We ran r²SCAN+U on PbCoHBP$_{2}$O$_{9}$ (space group P-1) and found that its energy separation to the next valence band of the same spin is 0.10 eV.

We ran r²SCAN+U on Ni$_{6}$PdO$_{8}$ (space group Fm-3m) and found that its energy separation to the next valence band of the same spin is 0.00 eV.

When Cs3PtO4 (space group I4/mmm) is calculated with r²SCAN, the energy separation to the next valence band of the same spin is 0.14 eV.

When Y$_{6}$MnSi$_{2}$S$_{14}$ (space group P3) is calculated with r²SCAN, the energy separation to the next valence band of the same spin is 0.01 eV.

When low-temperature orthorhombic La$_{2}$NiO$_{4}$ is calculated with r²SCAN+U, the energy separation to the next valence band of the same spin is 0.61 eV.

When FrFeSe$_{2}$ (space group C2/c) is calculated with r²SCAN+rVV10, the energy separation to the next valence band of the same spin is 0.10 eV.

We ran r²SCAN on FrKF$_{4}$ (space group C2/c) and found that its energy separation to the next valence band of the same spin is 0.00 eV.

When NiFe$_{2}$Br$_{8}$ (space group C2/m) is calculated with r²SCAN+U+rVV10, the energy separation to the next valence band of the same spin is 0.00 eV.

We ran r²SCAN on K$_{3}$Cd$_{2}$PuO$_{6}$ (space group C2/m) and found that its energy separation to the next valence band of the same spin is 0.03 eV.

When Fe$_{3}$TiSb$_{2}$(PO$_{4}$)$_{6}$ (space group P1) is calculated with r²SCAN+U, the energy separation to the next valence band of the same spin is 2.10 eV and the separation of the valence-band edges of the two spin channels is 1.74 eV.

We ran r²SCAN+rVV10 on Tl5CmS4 (space group C2/m) and found that its energy separation to the next valence band of the same spin is 0.27 eV.

When BaLaCoTaO$_{6}$ (space group Cm) is calculated with r²SCAN+U, the energy separation to the next valence band of the same spin is 0.07 eV.

When Tl2MnCrBr6 (space group I4/m) is calculated with r²SCAN+U+rVV10, the energy separation to the next valence band of the same spin is 0.65 eV.

We ran r²SCAN+rVV10 on C$_{28}$H$_{20}$CoN$_{8}$O$_{12}$ (space group C2) and found that its energy separation to the next valence band of the same spin is 0.15 eV and its separation of the valence-band edges of the two spin channels is 0.55 eV.

We ran r²SCAN+U on MgNb$_{4}$VO$_{12}$ (space group P1) and found that its energy separation to the next valence band of the same spin is 0.10 eV.

When (NH4)2VO(P2O7) (space group P4bm) is calculated with r²SCAN+U+rVV10, the energy separation to the next valence band of the same spin is 1.68 eV.